| formula | space group | theory | remark | formation energy per atom [eV atom⁻¹] | experimental value |
|---|---|---|---|---|---|
| hexagonal CsSrCO$_{3}$F | P-6m2 | GAM | doubtful: it includes the strain energy of another functional's geometry | -2.32 | - |
| cubic BeCd$_{3}$Se$_{4}$ | P-43m | BEEF-vdW | - | -0.61 | - |
| Rb3K3OTe2 | Fmm2 | BEEF-vdW | - | -1.05 | - |
| tetragonal Cs$_{5}$AuO$_{2}$S | P4/mmm | DFT-PBEsol | - | -1.04 | - |
| C15 ZrCr$_{2}$ | - | hybrid DFT (HSE06) | - | 0.75 | - |
| Ta3S2 | I4/mmm | DFT (r2SCAN) | doubtful: it includes the strain energy of another functional's geometry | -0.74 | - |
| tetragonal HfZrMoNi | P4mm | vdW-DF2 | doubtful: it includes the strain energy of another functional's geometry | -0.25 | - |
| tetragonal MoRh$_{6}$Ga | P4/mmm | hybrid DFT (HSE06) | - | -0.44 | - |
| cubic Al$_{4}$P$_{3}$N | Pm-3m | RPA@r²SCAN | - | -0.31 | - |
| SrCaAg2Ga2 | P-3m1 | r²SCAN+SOC | - | -0.39 | - |
| tetragonal CdBe$_{4}$SSe$_{4}$ | I-4m2 | DFT (LDA) | doubtful: it includes the strain energy of another functional's geometry | -0.78 | - |
| cubic VCo | Pm-3m | TM | - | -0.14 | - |
| monoclinic Cs$_{2}$Zn$_{2}$SnTe$_{4}$ | C2/m | DFT (r2SCAN) | - | -0.77 | - |
| orthorhombic AuCu$_{3}$ | Pmm2 | DFT (r2SCAN) | doubtful: it includes the strain energy of another functional's geometry | 0.01 | AuCu3 (phase not stated): formation enthalpy -6.84 kcal/mol (298.15 K) |
| Al2Se5 | C2/m | SevenNet-0+D3(BJ) (machine-learned potential) | - | -0.57 | - |
| tetragonal TaRu$_{4}$Al$_{3}$ | P4/mmm | DFT-PBEsol | - | -0.69 | - |
| T′-La2CuO4 | I4/mmm | DFT-PBEsol | - | -2.68 | - |
| orthorhombic CaNiOS | Cmc2$_{1}$ | DFT (LDA) | doubtful: it includes the strain energy of another functional's geometry | -1.76 | - |
| Cu2Al2STe3 | C2 | mBEEF | - | -0.54 | - |
| trigonal W$_{2}$Mo$_{2}$S$_{7}$Se | P3m1 | HSE06+D3(BJ) | - | -1.00 | - |
| hexagonal Ti$_{2}$RhPtGa$_{2}$ | P-6m2 | rVV10 | - | -0.71 | - |
| rhombohedral MgVI$_{4}$ | R-3m | HSE06+D3(BJ) | - | -1.45 | - |
| monoclinic Ti$_{2}$Nb$_{2}$N$_{3}$ | C2/m | MACE-MPA-0 (machine-learned potential) | - | -1.34 | - |
| cubic VMo | Fd-3m | DFT (r2SCAN) | - | -0.11 | - |